DFT results

Q: What does HSE give for Ba3P3N7 in P2/c?
A: The electronic contribution to the dielectric constant is 4.39, the index of refraction is 2.09, the n$_{max}$ − n$_{min}$ is 0.068, the normal-incidence reflectivity from ε$_{∞}$ is 0.125 and the electronic polarizability is 24.8 Å³ per formula unit.

Q: What does HSE give for Li3Zn2SbO6 in C2/m?
A: The electronic contribution to the dielectric constant is 3.46, the index of refraction is 1.86, the n$_{max}$ − n$_{min}$ is 0.139, the normal-incidence reflectivity from ε$_{∞}$ is 0.090 and the electronic polarizability is 12.4 Å³ per formula unit.